1. a-InGaZnO$_{4}$ model prepared by cooling at 3 K/ps, O atom (bonded to 1 In, 1 Ga and 1 Zn; 2.91 Å from the defect) at interstitial H (charge -1; as H on metal; nearest metals Zn at 1.7 Å, In at 2.0 Å, Ga at 2.4 Å, Zn at 3.0 Å and Ga at 3.1 Å): r²SCAN (remark: such values missed their lab check; a learned potential made the glass; usually not the lowest form at this charge) ¹⁷O quadrupolar coupling constant C_Q 5.31 MHz, asymmetry η$_{Q}$ of the quadrupole coupling tensor 0.45